Simulation summary

## Be (Im-3m)
r²SCAN results
computed band gap: 0.00 eV
experimental value: Be (P63/mmc): band gap 0 eV (a metal, no gap)